Bi<sub>3</sub>Zn<sub>2</sub>Ba<sub>4</sub>Sb [Cm] by vdW-DF-cx (remark: doubtful: it includes the strain energy of another functional's geometry) => mixing enthalpy with respect to Cmc21 Ba<sub>2</sub>ZnBi<sub>2</sub> and Cmc21 Ba<sub>2</sub>ZnSb<sub>2</sub> 0.014 meV per atom